Computed values

indium phosphide in No. 216, H_i at the P core of the perfect 60° dislocation, Burgers vector 1/2⟨110⟩, line along ⟨110⟩, glide plane (111), core structure: glide set, with a 5/7 ring and a single period, one defect per 16.7 Å of line by DFT (r2SCAN) => dNN(H), bulk, q = +1 1.42 Å, q_Löwdin(H), bulk, defect charge +1 -0.02 e